Computed values

| crystal | symmetry | system | functional | remark | result |
|---|---|---|---|---|---|
| a-InGaZnO4 (cooling rate 3 K/ps) | - | O atom (bonded to 3 In and 1 Ga; 3.02 Å from the defect) at an O vacancy (charge 0; the missing O was bonded to 2 In and 1 Zn; nearest metals In at 1.8 Å, In at 1.9 Å, Zn at 2.0 Å, Ga at 3.0 Å and Zn at 3.4 Å) | LAK on r²SCAN geometries | such values missed their lab check; a learned potential made the glass | ¹⁷O NMR quadrupolar coupling parameter C_Q 2.23 MHz |
| 4H-CSi | - | N interstitial complexed with the N interstitial (N_{i}–N_{i}), 4H polytype, charge +1, spin 1/2, about C1 symmetry, nucleus: N with 1 C at 1.39 Å and 2 Si at 1.67 to 1.73 Å, part of the defect, 2.14 Å from the atom with the most spin | PBEsol on HSE06 geometries | this charge is never the stable one | ¹⁴N isotropic hyperfine coupling constant 2.90 MHz; b(¹⁴N) in A∥ = a + 2b 7.93 MHz; CQ(¹⁴N) 2.13 MHz; integrated spin magnetization in the atom's Voronoi volume 0.148 electrons |
| the gas-phase dissociation CH2FCHF → CH2FCF + H | - | parent molecule: 1,2-difluoroethyl radical | r²SCAN-D4//ωB97X-D3(BJ) | not checked against measurements | dissociation energy at 0 K 4.06 eV |
| reaction TaH2(Cp)* → TaH2* + (Cp)* on N-terminated ε-TaN(10-11) | - | - | r²SCAN+rVV10//rev-vdW-DF2 | the same calculation in rev-vdW-DF2 missed its lab check; a much lower path may exist; DFT didn't follow the whole path | Ea from the adsorbed reactant 1.73 eV |
| loss of one O atom from adsorbed CHCHO to the Ru(0001) surface, leaving C2H2* and O* | - | - | rev-vdW-DF2 | - | dTS(C-O), breaking bond 1.81 Å; ν_imag of the transition state (magnitude, slab frozen) 523 cm-1; Bader charge on the adsorbate in the transition state (net) -1.09 e; ΔZPE‡ (forward) -0.11 eV |
| vapor-phase conversion of Rh(CH2CHCH2)3 and SiH3N(CH3)2 into Rh(CH2CHCH2)2(N(CH3)2) and SiH3CH2CHCH2 via exchange of ligands | - | - | transition-state theory with Eckart tunneling on ωB97M-V//ωB97X-D3(BJ) | not checked against measurements | log10 of the per-collision reaction probability at 100 °C in the high-pressure limit -25.6; log10 of the per-collision reaction probability at 200 °C in the high-pressure limit -22.0; log10 of the per-collision reaction probability at 300 °C in the high-pressure limit -19.5; log10 of the per-collision reaction probability at 400 °C in the high-pressure limit -17.8 |
| NiB | Cmcm | - | TASK | not checked against measurements | Sharvin conductance per unit area through the (001) plane 0.859 ×10¹⁵ S/m²; Sharvin conductance per unit area through the (100) plane 0.596 ×10¹⁵ S/m²; Sharvin conductance per unit area through the (010) plane 0.724 ×10¹⁵ S/m²; Sharvin conductance per unit area through the (110) plane 0.619 ×10¹⁵ S/m²; Sharvin conductance per unit area through the (101) plane 0.694 ×10¹⁵ S/m²; Sharvin conductance per unit area through the (011) plane 0.809 ×10¹⁵ S/m² |
| Si-I | - | substitutional Sb atom complexed with a substitutional In atom (Sb_{Si}–In_{Si}), charge 0, atom: Si with 3 Si at 2.33 Å and 1 In at 2.50 Å, 2.5 Å from the defect | PBEsol ΔSCF on r²SCAN geometries | such values missed their lab check; one k-point can split like atoms by about 0.3 eV; the frozen core may make Si's shifts 10 to 20% too large | change in silicon 2p binding energy from its perfect-crystal value -0.45 eV |
| amorphous In-Ga-Zn oxide (In:Ga:Zn = 1:3:6) | - | Zn atom (bonded to 4 O; 3.41 Å from the defect) at an O vacancy (charge +2; the missing O was bonded to 1 In and 2 Zn; nearest metals In at 2.1 Å, Zn at 2.3 Å, Zn at 3.0 Å, Ga at 3.3 Å and Zn at 3.4 Å) | HSE06 on r²SCAN geometries | such values missed their lab check; a learned potential made the glass | C_Q(⁶⁷Zn) 35.9 MHz |
| aqueous oxidation of the Si-Sb bond of SiH2(OH)-SbH2 (a cluster model of antimony-doped silicon) by HO2⁻ | - | explicit solvation by 3 extra waters, 1 molar etchant, oxidation in more than one elementary step | LC-ωPBE-D3(BJ)/SMD//B3LYP-D4 | this method missed its lab check | Δ‡G at 25 °C (greatest increase from the reactants or any preceding local minimum) 49.1 kJ mol⁻¹; decadic logarithm of the Eyring–Polanyi rate per bond in s⁻¹ at 25 °C with etchant at 1 mol dm⁻³ 4.2 |
| interstitial H in amorphous In-Ga-Zn oxide (In:Ga:Zn = 3:1:2) | - | mean over 6 sites with 1 In + 1 Zn around the site | hybrid DFT (HSE06) | a learned potential made the glass; not checked against measurements; in r2SCAN it would probably ionise first at some sites | easiest single-hop barrier for hydrogen migration among the metal cations, charge state -1 0.81 eV |
| wurtzite BeO | P63mc, #186 | F on the O site (F_{O}), q = +1 | DFT (r2SCAN) | such values missed their lab check, which had only other elements | initial-state EB(defective) − EB(pristine) for Be 1s, averaged over 3 atoms 1.8 Å from the defect center 1.17 eV; initial-state Be 1s BE shift vs. pristine bulk (one atom, 1.9 Å from defect center) 1.15 eV |
| AlN(0001) with 3/4 ML of F (1 ML = one per top-layer Al atom) | - | surface Al atom (bonded to 3 N and 2 F; 1.7 Å below the adsorbate-free surface's top heavy atom) beside reacted SiCl4 (split into Cl3Si (on F) and Cl (on Al)), adsorbate coverage of 1.00 per nm² | PBEsol ΔSCF on r²SCAN+rVV10 geometries | its lab check passed, but had no case like this; the slab has an unscreened polarization field; the slab's own field lowers the top's lines by roughly 0.55 eV against the substrate's; other products may be lower | Al 2p3/2 relative binding energy (substrate line set to zero) 0.83 eV |
| the reaction SiH2F2* → SiHF2* + H* on Mo(110) | - | - | optB88-vdW//rev-vdW-DF2 | not checked against measurements | reaction energy with each species adsorbed separately -0.25 eV |
| V_O + S near the interface of a-Al2O3 on a-InGa3Zn2O8 | - | 0.7 Å from interface 1 on the amorphous Al2O3 side | hybrid DFT (HSE06) | one site in one model; includes a wider rearrangement of the stack; not checked against measurements | S binding energy at fixed charge state q = +1 (free-atom reference, positive = bound) 3.12 eV |
| the gas-phase dissociation SnCl3(OtBu)⁻ → SnCl3⁻ + OtBu | - | - | ωB97M-V//ωB97X-D3(BJ) | not checked against measurements | E_diss at 0 K 1.23 eV |
| EtCp overlayer on the (111) face of rhodium | - | 1.57 nm² surface supercell | optB88-vdW//rev-vdW-DF2 | not checked against measurements | E_form per adsorbate (mean, 0.6 nm⁻², reference states CH4(g), H2(g)) 4.58 eV; E_form per adsorbate (mean, 1.3 nm⁻², reference states CH4(g), H2(g)) 4.64 eV; E_form per adsorbate (mean, 1.9 nm⁻², reference states CH4(g), H2(g)) 4.68 eV; E_form per adsorbate (mean, 2.5 nm⁻², reference states CH4(g), H2(g)) 4.75 eV; E_form per adsorbate (mean, 3.2 nm⁻², reference states CH4(g), H2(g)) 5.36 eV |
| surface step CHCCHCHCHC(ads) → CCHCHCHC(ads) + CH(ads) on CsCl-structured RuSi(110) with mixed Ru/Si termination | - | - | optB88-vdW//rev-vdW-DF2 | the same calculation in rev-vdW-DF2 missed its lab check; the barrier may be too low, as DFT didn't follow the whole path | Ea from the adsorbed reactant 1.57 eV |
| atomic Cl adsorbed on fluorinated wurtzite ZnO(10-10), with 11.9 F per nm² | - | 0.75 adsorbates per nm² | r²SCAN+rVV10 | the gap nearly closes, so it's sensitive to the cell and method; the surface is metastable, as it has a lower form; a bond of the surface opens | shortest bond from adsorbate Cl to surface Zn 2.24 Å |
| gas-phase dissociative electron attachment e⁻ + ZrEtCl3 → ZrEtCl2⁻ (rearranged) + Cl | - | - | PBE0-D3(BJ)//ωB97X-D3(BJ) | not checked against measurements; a ground state's spin is unsure | thermochemical threshold at 0 K 4.14 eV |
| α-quartz SiO2 | P3221 | B on Si's site next to a vacancy of O, charge 0, spin 1/2, about C1 symmetry, nucleus: O with 2 Si at 1.61 to 1.63 Å, 1.63 Å from the atom with the most spin | hybrid DFT (HSE06) | - | ¹⁷O isotropic hyperfine coupling constant -50.9 MHz; ¹⁷O axial hyperfine parameter b with A∥ = a + 2b -12.6 MHz; ¹⁷O quadrupolar coupling constant CQ -5.20 MHz; EFG asymmetry parameter η 0.38; integrated spin magnetization in the atom's Voronoi volume 0.075 electrons; s-orbital spin population in the atom's PAW sphere 0.006 electrons |
| alpha-Al2O3 | - | Br on the O site (Br_{O}) | DFT (r2SCAN) | this charge state isn't settled | shortest Br–Al bond length, q = 0 2.20 Å; bromine displacement from the lattice site in the 0 charge state 0.21 Å |
| gaseous FeI2⁺ | - | sextet, cation of: iron diiodide | ωB97X-D3(BJ) | a ground state's spin is unsure | mode 1 harmonic frequency (3 modes sorted low to high) 40 cm-1; mode 2 harmonic frequency (3 modes sorted low to high) 235 cm-1; mode 3 harmonic frequency (3 modes sorted low to high) 401 cm-1 |
| amorphous oxide with a metal composition of In:Ga:Zn = 1:1:2 | - | O atom (bonded to 1 In, 1 Ga and 1 Zn; 2.96 Å from the defect) at an O vacancy (charge +2; the missing O was bonded to 1 In and 2 Ga; nearest metals In at 2.2 Å, Ga at 3.0 Å, Ga at 3.0 Å, Zn at 3.1 Å and Ga at 3.4 Å) | DFT (r2SCAN) | not checked against measurements; a learned potential made the glass; without the cell's charged background, about 0.2 eV higher per unit of positive charge; with the core hole its sign may differ | initial-state O 1s core-level binding energy shift relative to the O average in the defect-free film 0.11 eV; O 1s binding energy shift without final-state effects, relative to the same atom in the absence of the defect 0.13 eV |